KNi2Se2 [I4/mmm], +0.8% biaxial strain in the (001) plane by PBEsol => density of states within about 0.2 eV of the Fermi level 1.053 states/eV per atom, energy relative to the unstrained cell 0.537 meV/atom, mean in-plane stress, positive in tension 0.517 GPa
hafnium titanium chromium nitride (Hf2TiCrN4) [P2/m] by r2SCAN => net moment 0.00 μB per atom
monoclinic lanthanum borate, -1% uniaxial strain along [001] by PBE => longest distance from O to its first shell of neighbours 1.384 Å, mean transverse strain 0.226 %
CrPSe4, sheet, +2.4% biaxial strain in its plane by PET-OMat-S (machine-learned potential) => energy relative to the unstrained cell 7.233 meV/atom, mean in-plane stress, positive in tension 1.230 N/m